Compound	Space group	System	Method	Remark	Result
theta-Al₂O₃	-	Mg–N defect pair (Mg_Al–N_O), charge +1, spin 1/2, on the O site with 3 Al at a mean 1.83 Å and the Al site with 6 O at a mean 1.93 Å, about C1 symmetry, nucleus: O with 3 Al at 1.78 to 2.02 Å and 1 Mg at 2.02 Å, 3.08 Å from the atom with the most spin	DD-PBE0 on HSE06 geometries	-	isotropic ¹⁷O hyperfine constant A_iso -2.92 MHz; anisotropic part b of the ¹⁷O hyperfine interaction (A∥ = a_iso + 2b) -1.83 MHz; ¹⁷O quadrupole coupling constant 2.43 MHz; Voronoi spin population of the atom 0.009 electrons
monoclinic HfO2	P21/c	Si on Hf's site next to Si on Hf's site, charge -1, spin 1/2, about C1 symmetry, nucleus: O with 1 Si at 1.68 Å and 2 Hf at 2.10 to 2.18 Å, 1.68 Å from the atom with the most spin	PBEsol on HSE06 geometries	this charge is never the stable one	isotropic ¹⁷O hyperfine constant A_iso -46.8 MHz; anisotropic part b of the ¹⁷O hyperfine interaction (A∥ = a_iso + 2b) -9.12 MHz; ¹⁷O quadrupole coupling constant -2.67 MHz; Voronoi spin population of the atom 0.058 electrons
monoclinic ZrO₂	P2₁/c	Mn substitutional on Zr, charge +1, spin 2, about C1 symmetry, nucleus: O with 1 Mn at 1.83 Å and 2 Zr at 2.13 to 2.20 Å, 1.83 Å from the atom with the most spin	PBEsol on HSE06 geometries	-	isotropic ¹⁷O hyperfine constant A_iso -2.07 MHz; anisotropic part b of the ¹⁷O hyperfine interaction (A∥ = a_iso + 2b) -6.27 MHz; ¹⁷O quadrupole coupling constant -2.87 MHz; Voronoi spin population of the atom 0.194 electrons
HfSiO4	I41/amd	Si on Hf's site next to Si on Hf's site, charge +3, spin 3/2, about C1 symmetry, nucleus: O with 1 Si at 1.70 Å and 1 Hf at 2.36 Å, with the most spin	r²SCAN on HSE06 geometries	in a test radical the isotropic part was over 25% off the all-electron value	isotropic ¹⁷O hyperfine constant A_iso -30.5 MHz; anisotropic part b of the ¹⁷O hyperfine interaction (A∥ = a_iso + 2b) -40.5 MHz
HfZrO4	Pc	N on O's site next to Ti on Hf's site, polar orthorhombic phase, Hf and Zr in alternate (001) planes, charge 0, spin 1/2, on the O site with 2 Hf and 1 Zr at a mean 2.11 Å, about C1 symmetry, nucleus: O with 1 Hf at 2.10 Å, 2 Zr at 2.10 to 2.23 Å and 1 Ti at 2.32 Å, 2.69 Å from the atom with the most spin	DD-PBE0 on HSE06 geometries	this charge is never the stable one	isotropic ¹⁷O hyperfine constant A_iso -18.6 MHz; anisotropic part b of the ¹⁷O hyperfine interaction (A∥ = a_iso + 2b) -6.31 MHz; ¹⁷O quadrupole coupling constant -2.04 MHz; Voronoi spin population of the atom 0.038 electrons
periclase (MgO)	-	Hf substitutional on Mg, charge 0, spin 1, about C2h symmetry, nucleus: O with 5 Mg at 2.03 to 2.18 Å and 1 Hf at 2.21 Å, 2.21 Å from the atom with the most spin, mean of 2 alike	r²SCAN on HSE06 geometries	in a test radical the isotropic part was over 25% off the all-electron value	isotropic ¹⁷O hyperfine constant A_iso -17.1 MHz; anisotropic part b of the ¹⁷O hyperfine interaction (A∥ = a_iso + 2b) -1.87 MHz
anatase (TiO₂)	-	Bi substitutional on Ti, charge 0, spin 1/2, about D2d symmetry, nucleus: O with 3 Ti at 1.88 to 2.04 Å, 4.35 Å from the atom with the most spin, mean of 4 alike	r²SCAN on HSE06 geometries	this charge is never the stable one; in a test radical the isotropic part was over 25% off the all-electron value	isotropic ¹⁷O hyperfine constant A_iso -5.98 MHz; anisotropic part b of the ¹⁷O hyperfine interaction (A∥ = a_iso + 2b) -2.55 MHz
α-quartz SiO2	P3221	Hf on Si's site next to interstitial O, charge +2, spin 1, about C1 symmetry, nucleus: O with 2 Si at 1.61 to 1.62 Å, 2.57 Å from the atom with the most spin	r²SCAN on HSE06 geometries	in a test radical the isotropic part was over 25% off the all-electron value	isotropic ¹⁷O hyperfine constant A_iso -2.83 MHz; anisotropic part b of the ¹⁷O hyperfine interaction (A∥ = a_iso + 2b) -2.04 MHz
cubic Y₂O₃	-	O–O defect pair (Oᵢ–Oᵢ), charge +1, spin 1/2, about C1 symmetry, nucleus: O with 4 Y at 2.21 to 2.33 Å, 2.88 Å from the atom with the most spin	r²SCAN on HSE06 geometries	in a test radical the isotropic part was over 25% off the all-electron value	isotropic ¹⁷O hyperfine constant A_iso -5.22 MHz; anisotropic part b of the ¹⁷O hyperfine interaction (A∥ = a_iso + 2b) -4.97 MHz
β-Ga₂O₃	C2/m	Ti substitutional on Ga, charge 0, spin 1/2, on the Ga site with 6 O at a mean 2.00 Å, about Cs symmetry, nucleus: O with 2 Ga at 1.84 Å and 1 Ti at 1.96 Å, 1.96 Å from the atom with the most spin	HSE06	-	isotropic ¹⁷O hyperfine constant A_iso 3.95 MHz; anisotropic part b of the ¹⁷O hyperfine interaction (A∥ = a_iso + 2b) 0.61 MHz; ¹⁷O quadrupole coupling constant 5.14 MHz; asymmetry parameter η 0.53; Voronoi spin population of the atom -0.004 electrons; N_s↑ − N_s↓ in the atom's PAW sphere -0.001 electrons
α-quartz GeO₂	-	Y substitutional on Ge, charge +2, spin 3/2, about C1 symmetry, nucleus: O with 2 Ge at 1.75 Å, 5.13 Å from the atom with the most spin	PBEsol on HSE06 geometries	a lower, rearranged state exists; a state with opposed spins is lower; the ground state is unsure	isotropic ¹⁷O hyperfine constant A_iso -0.94 MHz; anisotropic part b of the ¹⁷O hyperfine interaction (A∥ = a_iso + 2b) -3.43 MHz; ¹⁷O quadrupole coupling constant -6.89 MHz; Voronoi spin population of the atom 0.064 electrons